First-principles data

Formula & Space group & Case & Method & Average volume per atom [Å³/atom] \\
\hline
Ba$_{15}$Cu$_{8}$VO$_{24}$ & C2, no. 5 & - & r²SCAN+U & 17.0 \\
Sr$_{5}$In$_{2}$Bi$_{6}$ & Pbam, no. 55 & - & r²SCAN+rVV10 & 35.6 \\
Nd2NiRu & P21/m & - & r2SCAN & 22.5 \\
CuHgF$_{5}$ & C2/m, no. 12 & - & r2SCAN & 13.4 \\
Cu$_{8}$Hg$_{3}$IrSi$_{4}$Te$_{8}$Se$_{8}$ & C2, no. 5 & - & r²SCAN+rVV10 & 24.3 \\
La$_{4}$OsSi$_{5}$O$_{18}$ & P1, no. 1 & without spin polarization & r2SCAN & 14.8 \\
Cs$_{2}$NaSb & P6$_{3}$/mmc, no. 194 & - & r²SCAN+rVV10 & 44.4 \\
Y$_{5}$BiTe$_{5}$ & C2/m, no. 12 & - & r²SCAN+rVV10 & 31.6 \\
antimony(III) azide & P$\bar{1}$, no. 2 & - & r²SCAN+rVV10 & 14.1 \\
MgPtIn & Pnma, no. 62 & - & r²SCAN+rVV10 & 18.5 \\
Ti$_{2}$SnO$_{6}$ & Pnnm, no. 58 & - & r2SCAN & 11.0 \\
Cu$_{24}$Ta$_{8}$OSe$_{31}$ & R3m, no. 160 & - & r²SCANh & 22.9 \\